Calculated properties

## bare Mo(110) slab, reaction MoOCl4 → MoOCl3* + Cl* at a full inhibitor layer of 3-hexyne (bound by hexyne → C6H9* + ½ H2; 3.3 per nm²), less one molecule per cell,, 1.54 nm² supercell
r2SCAN+rVV10 results
remark: not checked against measurements; other bonds change too
reaction energy to the adsorbed products, relative to the separated reactants: -6.16 eV